We ran DFT (PBE) on a 2D sheet of TiMo$_3$S$_6$Se$_2$ (+3% biaxial strain in its plane) (remark: doubtful) and found that its ionization potential is 5.90 eV.
When a 2D sheet of ordered Hf$_{0.5}$Zr$_{0.5}$Se$_2$ (+3% biaxial strain in its plane) is calculated with DFT (LDA), the ionization potential is 5.89 eV.
When a 2D sheet of ordered W$_{0.5}$Mo$_{0.5}$O$_3$ (+1% biaxial strain in its plane) is calculated with DFT (LDA) (remark: doubtful), the ionization potential is 8.92 eV.
When a 2D sheet of ordered ZrSe$_{1.5}$S$_{0.5}$ (+3% biaxial strain in its plane) is calculated with DFT (LDA), the ionization potential is 6.06 eV.